DFT results

Crystal	Space group	System	Theory	Remark	Result
Sc5SbSe5	-	(100)-oriented film, around 12 Å in thickness, indices relative to the ordered structure's axes, outermost Sc exchanged for In	optB88-vdW	-	electronic density of states near the Fermi level (within about 0.2 eV) 0.188 states/eV per atom
Al3Cr	-	(0001)-oriented film, thickness ≈ 9 Å	DFT-LDA	-	net spin moment 0.36 Bohr magnetons per atom
NiPtCo3Fe5(110) surface	P4mm	3.8 Å thin film	GGA-PBEsol	-	γ_surf 2.51 J m-2
Tl2PdNaF6	I4/mmm	Ge replacing Tl (GeTl), substitution level 1/6	r2SCAN meta-GGA	-	energy of substitution -0.59 eV
V2MoSe6	C2/m	-	DFT-LDA	doubtful: it includes the strain energy of another functional's geometry	ΔEf -0.67 eV per atom
CaIn3	P63/mmc	neutral B interstitial, 24-atom cell	MS0	-	electronic density of states near the Fermi level (within about 0.4 eV) 0.453 states/eV per atom
Ti3Pd5	P4/mmm	-	optPBE-vdW	-	electronic density of states near the Fermi level (within about 0.4 eV) 0.807 states/eV per atom
K2LiAs	Cmcm	neutral As-on-Li antisite, 32-atom cell, from the pure elements	HSE06 hybrid DFT	doubtful: it includes the strain energy of another functional's geometry	formation enthalpy 0.64 eV